At the r2SCAN+rVV10 level, a-Hf<sub>0.87</sub>Si<sub>0.13</sub>O<sub>1.797</sub>N<sub>0.135</sub> (remark: a learned potential made the glass) shows an electronic dielectric constant of 4.37 and a static dielectric constant of 19.2.

At the HSE06 level, H on O's site in amorphous Si4O5N2 (remark: this method missed its lab check in oxides; a learned potential made the glass; HSE06 spreads holes too much in silica; only 2 of 6 sites gave a value) shows a standard deviation over sites of the vertical level above valence band (charge -1 to 0) of 0.73 eV.

According to r2SCAN+rVV10, a-Si<sub>35</sub>Ge<sub>29</sub>Se<sub>36</sub> (remark: a learned potential made the glass; this method failed its lab check; its conductivities tend to be low) has a Allen-Feldman thermal conductivity (600 K) of 0.249 W/(m K).

According to r2SCAN+rVV10, amorphous Si71Al29 oxynitride with 40% N (remark: a learned potential made the glass) has a density of 2.803 g/cm³, a Young's modulus of 153.611 GPa, a mean coordination of the cations of 4.068, a mean bond length of 1.729 Å and a formation energy of -2.166 eV/atom.